r2SCAN run on In₄CdMgO₈ (space group F4̄3m) (remark: doubtful: it includes the strain energy of another functional's geometry) finished: formation enthalpy = -1.89 eV per atom
MACE-MPA-0 (machine-learned potential) run on Ti₂SnO₆ (space group C2) finished: formation enthalpy = -2.61 eV per atom
r2SCAN run on RuGeS (space group Pmn2₁) (remark: doubtful: it includes the strain energy of another functional's geometry) finished: formation enthalpy = -0.49 eV per atom
PET-OMAD-S (machine-learned potential) run on Ge₂CSi₇ (space group Cm) finished: formation enthalpy = 0.11 eV per atom
LDA run on TiAsI (space group P3m1), ultrathin sheet, 1 monolayer finished: formation enthalpy = -0.70 eV per atom
revTPSS run on PbBr₂ (lead bromide) (space group P4₂/mnm) (remark: doubtful: it includes the strain energy of another functional's geometry) finished: formation enthalpy = -0.99 eV per atom; vs observed: PbBr2 (Pnma): formation enthalpy = -66.24 kcal/mol (298 K)
PBE run on AlTa (space group P6̄m2) finished: formation enthalpy = -0.19 eV per atom; vs observed: AlTa (phase not stated): formation enthalpy = -19.2 kcal/mol (298 K)
r2SCAN run on Al4PAs2Sb (space group Cmmm) finished: formation enthalpy = -0.20 eV per atom